Relaxed structures from a DFT study of a free-standing (110) film of 8 cation layers cut from monoclinic (P21/c) Hf0.5Zr0.5O2; Hf and Zr in alternate planes, with 3 HCl taken up on each face per 38 Å² cell

They can include metastable forms, forms that only their symmetry keeps from distorting, and reference structures, such as a clean host or a free molecule. Many lattices were held, and may come from another functional. Learned potentials proposed many of the starting structures, and made any amorphous part.

A film (6 Cl, 6 H, 8 Hf, 32 O and 8 Zr atoms), relaxed in r2SCAN+rVV10:
60
Lattice="5.2694 0 0 -0.8172 7.2492 0 0 0 32.1" pbc="T T F"
Cl 2.076 2.148 7.014
H 0.987 1.477 7.293
Cl 4.647 4.176 7.879
Cl 4.788 0.129 7.959
H 2.784 2.089 8.996
H 1.617 6.269 9.169
O 3.205 2.152 9.891
O 1.866 6.618 10.034
O 0.508 2.018 10.188
Zr 4.693 3.776 10.222
Hf 4.585 0.369 10.349
O 4.57 5.795 10.711
O 1.196 4.149 11.279
Zr 1.947 2.242 11.691
Hf 1.069 6.075 11.917
O 3.749 3.377 12.025
O 3.32 0.499 12.098
O 0.687 0.54 12.167
O 2.366 5.597 13.53
O -0.262 5.5 13.581
O 1.879 2.746 13.693
Zr 4.592 0.06 13.797
Hf 3.687 3.865 13.997
O 4.526 2.031 14.37
O 1.124 0.34 14.969
Zr 1.127 5.742 15.336
Hf 1.055 2.308 15.524
O 2.949 6.872 15.644
O -0.168 4.076 15.723
O 2.471 4.008 15.787
O 2.357 1.841 17.16
O 4.993 1.781 17.217
O 1.087 6.232 17.322
Zr 3.769 3.568 17.433
Hf 3.689 0.128 17.606
O 3.733 5.545 17.985
O 0.343 3.861 18.576
Zr 1.13 2.016 18.978
Hf 0.244 5.808 19.169
O 5.091 0.35 19.338
O 2.986 3.095 19.291
O 2.464 0.244 19.4
O 4.14 5.306 20.741
O 1.521 5.364 20.894
O 1.076 2.508 20.962
Zr 2.976 7.065 20.977
Hf 2.884 3.605 21.262
O 3.668 1.696 21.684
O 0.418 0.102 22.12
Zr 0.188 5.478 22.637
O 4.381 3.814 22.675
Hf 0.184 2.037 22.819
O 1.652 3.636 23.093
Cl 2.535 6.363 23.403
H 2.157 3.732 23.916
O 1.519 1.288 24.322
H 2.469 1.532 24.54
H 1.279 0.482 24.827
Cl 4.177 2.052 25.008
Cl -0.037 5.661 25.086

A film (6 Cl, 6 H, 8 Hf, 32 O and 8 Zr atoms), relaxed in r2SCAN+rVV10:
60
Lattice="5.2694 0 0 -0.8172 7.2492 0 0 0 32" pbc="T T F"
H 2.875 1.623 7.024
H 1.408 1.526 7.566
O 2.223 2.071 7.58
Cl 4.975 0.293 7.762
Cl 4.624 4.15 7.756
H 2.772 2.09 8.837
Cl 1.721 6.428 9.401
O 3.253 2.133 9.809
O 0.556 2.041 10.06
Zr 4.683 3.779 10.101
Hf 4.648 0.406 10.195
O 4.488 5.78 10.657
O 1.157 4.129 11.243
Zr 1.978 2.239 11.567
Hf 1.029 6.044 11.846
O 3.312 0.426 11.915
O 3.75 3.378 11.93
O 0.685 0.547 12.04
O 2.348 5.586 13.436
O -0.276 5.504 13.475
O 1.902 2.707 13.595
Zr 4.574 0.054 13.669
Hf 3.676 3.85 13.893
O 4.527 2.018 14.25
O 1.108 0.326 14.854
Zr 1.117 5.737 15.235
Hf 1.052 2.294 15.411
O 2.94 6.875 15.528
O -0.175 4.064 15.607
O 2.461 4.002 15.685
O 2.352 1.83 17.05
O 4.989 1.774 17.108
O 1.084 6.227 17.216
Zr 3.763 3.56 17.321
Hf 3.688 0.122 17.494
O 3.732 5.539 17.871
O 0.339 3.854 18.465
Zr 1.127 2.009 18.868
Hf 0.24 5.8 19.061
O 5.089 0.343 19.228
O 2.982 3.089 19.181
O 2.462 0.237 19.29
O 4.137 5.299 20.631
O 1.518 5.358 20.784
O 1.074 2.502 20.852
Zr 2.973 7.059 20.867
Hf 2.882 3.598 21.152
O 3.666 1.689 21.574
O 0.416 0.095 22.009
Zr 0.185 5.472 22.527
O 4.378 3.808 22.566
Hf 0.182 2.03 22.709
O 1.65 3.63 22.983
Cl 2.534 6.356 23.292
H 2.153 3.728 23.806
O 1.522 1.282 24.206
H 2.471 1.527 24.426
H 1.282 0.478 24.715
Cl 4.179 2.043 24.899
Cl -0.037 5.656 24.976

A film (6 Cl, 6 H, 8 Hf, 32 O and 8 Zr atoms), relaxed in r2SCAN+rVV10:
60
Lattice="5.2694 0 0 -0.8172 7.2492 0 0 0 32.1" pbc="T T F"
Cl 2.191 2.021 6.981
H 1.091 2.684 7.188
Cl -0.329 4.196 7.904
Cl 4.75 0.095 8.014
H 2.775 2.079 9.02
H 1.546 6.322 9.208
O 3.19 2.177 9.912
O 1.815 6.641 10.079
O 0.489 2.014 10.238
Zr 4.69 3.774 10.271
Hf 4.56 0.36 10.365
O 4.535 5.784 10.754
O 1.173 4.146 11.329
Zr 1.932 2.231 11.734
Hf 1.045 6.078 11.961
O 3.3 0.5 12.136
O 3.735 3.37 12.065
O 0.668 0.535 12.211
O -0.286 5.498 13.621
O 2.344 5.597 13.567
O 1.855 2.745 13.729
Zr 4.569 0.061 13.834
Hf 3.665 3.864 14.037
O 4.5 2.029 14.413
O 1.103 0.34 15.006
Zr 1.102 5.741 15.373
Hf 1.031 2.307 15.563
O 2.928 6.868 15.682
O 2.446 4.007 15.824
O -0.193 4.076 15.761
O 2.334 1.839 17.197
O 4.97 1.779 17.254
O 1.061 6.232 17.359
Zr 3.743 3.566 17.469
Hf 3.666 0.127 17.643
O 3.707 5.542 18.024
O 0.319 3.86 18.612
Zr 1.106 2.014 19.016
Hf 0.219 5.805 19.205
O 2.962 3.091 19.328
O 2.439 0.242 19.436
O 5.066 0.348 19.375
O 4.116 5.304 20.778
O 1.496 5.361 20.928
O 1.051 2.506 20.999
Zr 2.95 7.063 21.013
Hf 2.861 3.603 21.298
O 3.643 1.693 21.722
O 0.395 0.1 22.155
O 4.356 3.811 22.712
Zr 0.163 5.476 22.671
Hf 0.16 2.033 22.857
O 1.629 3.633 23.129
Cl 2.512 6.359 23.437
H 2.133 3.731 23.951
O 1.5 1.285 24.355
H 2.449 1.529 24.574
H 1.26 0.479 24.861
Cl 4.158 2.046 25.046
Cl -0.059 5.659 25.119

A film (6 Cl, 6 H, 8 Hf, 32 O and 8 Zr atoms), relaxed in r2SCAN+rVV10:
60
Lattice="5.2694 0 0 -0.8172 7.2492 0 0 0 32.8" pbc="T T F"
Cl 2.091 2.129 6.983
H 0.999 1.465 7.264
Cl 4.795 0.119 7.941
Cl 4.671 4.167 7.854
H 2.785 2.081 8.972
H 1.612 6.265 9.148
O 3.204 2.147 9.867
O 1.862 6.614 10.013
O 0.506 2.011 10.166
Zr 4.692 3.769 10.197
Hf 4.582 0.363 10.329
O 4.566 5.788 10.689
O 1.192 4.143 11.257
Zr 1.943 2.235 11.668
Hf 1.063 6.069 11.895
O 3.745 3.372 12.002
O 0.681 0.534 12.147
O 3.315 0.492 12.077
O 2.358 5.591 13.51
O -0.27 5.495 13.558
O 1.872 2.741 13.668
Zr 4.584 0.053 13.779
Hf 3.68 3.861 13.975
O 4.517 2.025 14.347
O 1.114 0.334 14.949
Zr 1.117 5.736 15.316
Hf 1.046 2.305 15.495
O 2.94 6.865 15.626
O -0.176 4.073 15.698
O 2.461 4.006 15.764
O 2.351 1.831 17.125
O 4.984 1.776 17.194
O 1.075 6.224 17.309
Zr 3.754 3.566 17.416
Hf 3.68 0.121 17.589
O 3.723 5.546 17.97
O 0.314 3.859 18.562
Zr 1.121 2.009 18.923
Hf 0.225 5.808 19.154
O 5.077 0.341 19.326
O 2.943 3.129 19.252
O 2.454 0.243 19.378
O 4.118 5.3 20.765
O 1.066 2.49 20.892
O 1.492 5.389 20.89
Zr 2.947 7.061 20.973
Hf 2.824 3.627 21.254
O 3.653 1.731 21.595
O 0.373 0.099 22.148
Hf 0.129 2.088 22.694
O 4.26 3.809 22.747
Zr 0.149 5.463 22.658
O 1.576 3.668 23.012
Cl 2.349 6.598 23.442
H 2.05 3.706 23.972
Cl 0.158 1.675 25.014
Cl -0.119 5.524 25.113
O 2.612 3.712 25.256
H 3.431 4.245 25.285
H 1.966 4.162 25.817

A film (6 Cl, 6 H, 8 Hf, 32 O and 8 Zr atoms), relaxed in r2SCAN+rVV10:
60
Lattice="5.2694 0 0 -0.8172 7.2492 0 0 0 31.2" pbc="T T F"
Cl 4.9 0.194 7.029
Cl 0.671 3.774 7.008
H 3.55 5.392 7.207
H 2.372 4.313 7.45
O 3.318 4.563 7.68
H 2.668 2.087 8.142
Cl 1.518 6.696 8.679
O 3.183 2.188 8.959
Zr 4.647 3.832 9.213
O 0.441 2.042 9.375
Hf 4.607 0.391 9.45
O 4.42 5.776 9.923
O 1.157 4.181 10.382
Zr 1.92 2.272 10.801
O 3.749 3.359 11.109
Hf 0.998 6.052 11.084
O 3.28 0.465 11.155
O 0.658 0.546 11.301
O -0.293 5.5 12.702
O 2.333 5.596 12.651
O 1.848 2.752 12.794
Zr 4.549 0.065 12.894
Hf 3.662 3.853 13.077
O 4.488 2.023 13.482
O 1.095 0.339 14.072
Zr 1.099 5.74 14.459
Hf 1.027 2.303 14.633
O -0.195 4.07 14.824
O 2.923 6.873 14.755
O 2.443 4.003 14.889
O 2.329 1.839 16.266
O 4.968 1.782 16.323
O 1.059 6.235 16.435
Zr 3.739 3.569 16.531
Hf 3.664 0.131 16.714
O 3.705 5.545 17.092
O 0.316 3.863 17.68
Zr 1.103 2.019 18.086
Hf 0.214 5.808 18.279
O 5.063 0.352 18.445
O 2.959 3.096 18.396
O 2.436 0.246 18.509
O 4.111 5.308 19.848
O 1.492 5.365 20.001
O 1.049 2.511 20.068
Zr 2.946 7.068 20.084
Hf 2.858 3.607 20.366
O 3.641 1.698 20.791
O 0.393 0.104 21.224
Zr 0.16 5.48 21.744
O 4.354 3.816 21.781
Hf 0.159 2.038 21.925
O 1.626 3.639 22.198
Cl 2.511 6.364 22.508
H 2.132 3.736 23.021
O 1.501 1.29 23.421
H 2.449 1.536 23.641
H 1.261 0.486 23.929
Cl 4.158 2.052 24.115
Cl -0.06 5.665 24.192
